Simulation summary

At the DFT (PBEsol) level, a neutral Co_Sn center in La4CoSnBi (space group P2_1/m) (28-atom cell, μi = μi(pure element)) (remark: doubtful: it relaxed to a cell whose proportions differ from the given one's by over 8%) shows a defect formation energy of 3.3 eV.

According to SevenNet-0 (machine-learned potential), a neutral Sb_Cu center in Zr5CuSb3 (space group P6_3/mcm) (36-atom cell, μi = μi(pure element)) has a defect formation energy of -0.5 eV.

According to r2SCAN+SOC, a neutral Cu vacancy in HfCuAl2 (space group P4/mmm) (32-atom cell, from the pure elements) (remark: doubtful: it includes the strain energy of another functional's geometry) has a defect formation energy of 1.8 eV.

According to DFT (r2SCAN), a neutral H_i center in Ni8Si (space group I4/mmm) (in the nickel-rich limit, using a cell of 27 atoms) has a defect formation energy of 0.1 eV.

At the DFT (PBEsol) level, a neutral Si_C center (site 2 of 3) in Si5C3 (space group P3m1) (in the silicon-rich limit, using a cell of 32 atoms) shows a defect formation energy of 1.6 eV.

At the r2SCAN+SOC level, a neutral Pd_i center in Pd5HgSe (space group P4/mmm) (28-atom cell, μi = μi(pure element)) shows a defect formation energy of 1.3 eV.

According to SCAN+rVV10, a neutral V_S center (site 4 of 4) in Mg2Zn3S4Se (space group Cm) (30-atom cell, μi = μi(pure element)) (remark: doubtful: it includes the strain energy of another functional's geometry) has a defect formation energy of 4.6 eV.

At the DFT (r2SCAN) level, a neutral Ta_Zr center in Y3Zr3TaN8 (space group R-3m) (30-atom cell, μi = μi(pure element)) shows a defect formation energy of 1.7 eV.

At the DFT (LDA) level, a neutral In vacancy (site 2 of 3) in In3Ga5P6As2 (space group R3m) (48-atom cell, from the pure elements) (remark: doubtful: it includes the strain energy of another functional's geometry) shows a defect formation energy of 3.7 eV.

According to AM05, a neutral V_Ga center in RuGa2Al6 (space group P31m) (27-atom cell, μi = μi(pure element)) (remark: doubtful: it includes the strain energy of another functional's geometry) has a defect formation energy of 1.5 eV.

According to rev-vdW-DF2, a neutral V_Pt center (site 3 of 4) in Pt4Cu2Al9 (space group P3m1) (45-atom cell, μi = μi(pure element)) (remark: doubtful: it includes the strain energy of another functional's geometry) has a defect formation energy of 2.9 eV.

According to DFT (r2SCAN), a neutral Ni_Pt center (8-fold site) in Pt2Ni3Sn4 (space group P3m1) (36-atom cell, μi = μi(pure element)) has a defect formation energy of 1.1 eV.

At the r2SCAN+D3(BJ) level, a neutral H_i center in HfSnO4 (space group Cmmm) (48-atom cell, μi = μi(pure element)) shows a defect formation energy of 1.6 eV.

According to DFT (PBEsol), a neutral Zn_Ga center in MgAg3ZnGa (space group P2_1/m) (36-atom cell, μi = μi(pure element)) has a defect formation energy of 0.1 eV.

At the r2SCAN+D3(BJ) level, a neutral V_Se center (site 1 of 8) in Zr2SnPtSe8 (space group P3m1) (36-atom cell, μi = μi(pure element)) shows a defect formation energy of 3.5 eV.

At the DFT (PBEsol) level, a neutral Ga_i center in In5GaS8 (space group I-4) (28-atom cell, μi = μi(pure element)) shows a defect formation energy of 0.7 eV.

At the r2SCAN+SOC level, a neutral Zr_Hf center in HfZr3CN3 (space group P4mm) (32-atom cell, μi = μi(pure element)) (remark: doubtful: it includes the strain energy of another functional's geometry) shows a defect formation energy of -0.1 eV.

According to DFT (PBEsol), a neutral V_Sn center (site 2 of 2) in Y8InSn5 (space group I-4) (28-atom cell, μi = μi(pure element)) has a defect formation energy of 2.9 eV.

At the SevenNet-0 (machine-learned potential) level, a neutral V_Ni center (next to 1 Al and 11 Ni) in Ni8Al (space group I4/mmm) (in the nickel-rich limit, using a cell of 27 atoms) shows a defect formation energy of 1.3 eV.

At the r2SCAN+D4 level, a neutral Zn vacancy in Cs4ZnAs2 (space group R-3m) (28-atom cell, from the pure elements) shows a defect formation energy of 1.6 eV.

According to DFT (PBEsol), a neutral Au vacancy in ZrNiAuAl (space group P-6m2) (32-atom cell, from the pure elements) has a defect formation energy of 2.2 eV.

At the DFT (LDA) level, a neutral V_Cd center (site 2 of 2) in Mg2Cd2Zn3O7 (space group R3m) (42-atom cell, μi = μi(pure element)) (remark: doubtful: it includes the strain energy of another functional's geometry) shows a defect formation energy of 5.5 eV.

At the MS-B86bl level, a neutral Ga_i center in SrPt2GaGe (space group P4/nmm) (30-atom cell, μi = μi(pure element)) (remark: doubtful: it includes the strain energy of another functional's geometry) shows a defect formation energy of 1.3 eV.

At the DFT (PBEsol) level, a neutral V_O center (next to 1 Al, 1 Cu and 2 Ga) in Cu2GaAlO4 (space group Pmma) (32-atom cell, μi = μi(pure element)) shows a defect formation energy of 4.8 eV.

According to DFT (PBEsol), a neutral Cu_Te center in Sc6CuTe2 (space group P-62m) (27-atom cell, μi = μi(pure element)) has a defect formation energy of 3.1 eV.

At the rev-vdW-DF2 level, a neutral Se vacancy (site 3 of 3) in Mo4S5Se3 (space group P3m1) (36-atom cell, from the pure elements) shows a defect formation energy of 2.6 eV.

At the DFT (PBEsol) level, a neutral V_N center (site 5 of 5) in GaAl4N5 (space group Cm) (50-atom cell, μi = μi(pure element)) shows a defect formation energy of 5.9 eV.

At the DFT (r2SCAN) level, a neutral V_Ir center in IrPd3Al4 (space group R3) (32-atom cell, μi = μi(pure element)) shows a defect formation energy of 2.3 eV.

According to SCAN+rVV10, a neutral V_S center (next to 2 Nb and 1 Ta) in Ta2NbMoS8 (space group Pmm2) (24-atom cell, μi = μi(pure element)) (remark: doubtful: it includes the strain energy of another functional's geometry) has a defect formation energy of 2.6 eV.

At the DFT (LDA) level, a neutral Ti_Co center in TiCoSn (space group P6_3/mmc) (36-atom cell, μi = μi(pure element)) (remark: doubtful: it includes the strain energy of another functional's geometry) shows a defect formation energy of -0.1 eV.

According to DFT (r2SCAN), a neutral V_La center in LaGa3 (space group P6_3/mmc) (in the gallium-rich limit, using a cell of 24 atoms) has a defect formation energy of 1.8 eV.

According to SG4, a neutral Ca_Al center (site 2 of 4) in BaCa3Al8 (space group P3m1) (36-atom cell, μi = μi(pure element)) (remark: doubtful: it includes the strain energy of another functional's geometry) has a defect formation energy of 0.8 eV.